With RPBE, we obtain for a (103)-oriented surface of Nd2Ni4GeP3 (P4mm) a carbon adsorption energy calculated with the RPBE functional of 3.06 eV.
With r²SCAN, we obtain for a (010)-oriented surface of BaLuSnSe (Cmcm) a surface energy σ of 0.3 J/m².
With GGA-PBEsol, we obtain for TiNiSi-type LaPdSn an enthalpy of formation of -0.9 eV atom⁻¹.
With LDA, we obtain for the +2.5% strained C-terminated 3C-SiC(111) surface functionalized with ⅔ CN and ⅓ As (remark: counted from the hydrogen-terminated face) an additional surface stress of -6.49 N/m.
Calculations on KNb3O3 (Pm-3m) with r²SCAN yield a mass per unit volume of 6.71 g/cm3, an energy above the convex hull of competing phases of 703 meV atom⁻¹, a cohesive energy (E_coh) of 5.38 eV atom⁻¹ and an electronic DOS g(EF) of 0.56 per eV per atom.
With GGA-PBE, we obtain for LaYReRu3 (P-3m1) a mass per unit volume of 10.63 g/cm3, a cohesive energy (E_coh) of 6.26 eV atom⁻¹ and an electronic DOS g(EF) of 0.94 per eV per atom.
Calculations on Si: silicon with 1 B and 2 P added, and 2 Si removed, in charge state +1, structure 9ba8e2 with PBEsol yield an energy relative to the initial configuration of -0.25 eV.
With r²SCAN+rVV10, we obtain for ThTiSb (I4/mmm) (no spin) a cell volume per atom of 25 A^3/atom.